{"formula": "TlGeSbO6", "sg": "No. 149", "xc": "r2SCAN", "crystallographic density D_x [g/cm³]": 7.66, "atomization energy per atom [eV atom⁻¹]": 4.27}
{"formula": "Hf3Sc4O12", "sg": "No. 1", "xc": "r2SCAN", "crystallographic density D_x [g/cm³]": 6.87, "energy relative to competing phases [meV per atom]": 17, "atomization energy per atom [eV atom⁻¹]": 7.46}
{"formula": "Sc5SeS4", "sg": "No. 166", "xc": "r2SCAN", "crystallographic density D_x [g/cm³]": 3.94, "energy relative to competing phases [meV per atom]": 33, "atomization energy per atom [eV atom⁻¹]": 5.50, "N(E_F) [per eV per atom]": 0.59}
{"formula": "SnPt2Hf2Ge", "sg": "No. 115", "xc": "r²SCAN+rVV10", "crystallographic density D_x [g/cm³]": 12.93, "energy relative to competing phases [meV per atom]": 18, "atomization energy per atom [eV atom⁻¹]": 6.58}
{"formula": "Mg2TaIr2", "sg": "I4/mmm", "xc": "r2SCAN", "crystallographic density D_x [g/cm³]": 12.12, "energy relative to competing phases [meV per atom]": 20, "atomization energy per atom [eV atom⁻¹]": 5.66, "N(E_F) [per eV per atom]": 0.42}
{"formula": "FeYGe2O7", "sg": "No. 14", "xc": "r²SCAN+U", "crystallographic density D_x [g/cm³]": 5.00, "energy relative to competing phases [meV per atom]": 31}
{"formula": "Ca2SnO4", "sg": "Pnma", "xc": "r2SCAN", "crystallographic density D_x [g/cm³]": 4.01, "atomization energy per atom [eV atom⁻¹]": 5.29}
{"formula": "PtNaKSiTe4", "sg": "No. 140", "xc": "r²SCAN+rVV10", "crystallographic density D_x [g/cm³]": 5.62, "energy relative to competing phases [meV per atom]": 90, "atomization energy per atom [eV atom⁻¹]": 3.48}
{"formula": "Pt13Ni3", "sg": "No. 38", "xc": "r2SCAN", "crystallographic density D_x [g/cm³]": 19.24, "energy relative to competing phases [meV per atom]": 25, "atomization energy per atom [eV atom⁻¹]": 5.54, "N(E_F) [per eV per atom]": 1.11}
{"formula": "Co2N", "sg": "No. 58", "xc": "r2SCAN", "crystallographic density D_x [g/cm³]": 7.97, "energy relative to competing phases [meV per atom]": 197, "atomization energy per atom [eV atom⁻¹]": 4.56, "N(E_F) [per eV per atom]": 0.30, "experiment": "density 7.66 g/cm³ (X-ray density)"}
{"formula": "Ce3BiGe4O16", "sg": "C2", "xc": "r2SCAN", "crystallographic density D_x [g/cm³]": 6.75, "energy relative to competing phases [meV per atom]": 58, "atomization energy per atom [eV atom⁻¹]": 5.52}
{"formula": "filled skutterudite Os4NdP12", "xc": "r2SCAN", "crystallographic density D_x [g/cm³]": 7.99, "energy relative to competing phases [meV per atom]": 14, "N(E_F) [per eV per atom]": 0.28}